First-principles data

DFT-PBEsol run on ScInSi₂O₇ (#5) finished: bulk modulus = 164 GPa
DFT-PBEsol run on Sr₃Au₂Sn₂Pb₂ (#8) finished: bulk modulus = 46 GPa
PET-MAD-S 1.6 (machine-learned potential) run on Ga₃Al₃P₂As₄ (#25) finished: bulk modulus = 70 GPa
DFT-PBEsol run on Ga₃Al₂BAs₆ (#5) finished: bulk modulus = 78 GPa
PET-OMat-S (machine-learned potential) run on FeCo₄Ir₇ (#10) finished: bulk modulus = 217 GPa
DFT-PBEsol run on Pd₅Ni (#155) finished: bulk modulus = 202 GPa
DFT-PBEsol run on ZnInF₆ (#148) finished: bulk modulus = 17 GPa
vdW-DF3-opt1 run on KTlTe2 (I4/mcm) finished: bulk modulus = 21 GPa
Stillinger-Weber (force field) run on ordered ZnS₀.₇₅Te₀.₁₂₅Se₀.₁₂₅ (#6) finished: bulk modulus = 90 GPa
MACE-MPA-0 (machine-learned potential) run on ordered GaSi₀.₅Ge₀.₅O₃ (#157) finished: bulk modulus = 117 GPa
MEAM (force field) run on Ag₈Cu (#162) finished: bulk modulus = 116 GPa
DFT-PBEsol run on Rb₂MnHgCl₆ (#225) (remark: not the ground state) finished: bulk modulus = 36 GPa